Computed values

Task: estimate the r2SCAN+rVV10 result for the band of the Si-O stretch of OH bonded to Si (mixed with the bend of OH bonded to Si; motion of the slab's own bonds; 4 modes per cell) at the reacting site before the step O-H* + SiH2I2 → O-SiH2I* + HI on OH-terminated α-cristobalite SiO₂(101) with 4.9 single Si-OH groups per nm² (lateral cell size 1.6 nm²) (remark: not checked against measurements).
Answer: IR intensity per cell with the field normal to the surface 370 km/mol

Q: What does DFT-PBEsol give for the band of the umbrella of GeH3 bonded to Si (mixed with the umbrella of GeH3 bonded to Ge; one mode per cell) at the reacting site after the step Ge2H6(g) → GeH3* + GeH3* (at neighbouring atoms of two dimers in one row (bare Si and bare Ge)) on otherwise H-covered Si(001)-2×1 (2.4 nm² cell) (remark: not checked against measurements; the product may have lower forms; rough, from few k-points)?
A: The I_IR per cell (in-plane, x + y) is 240 km/mol.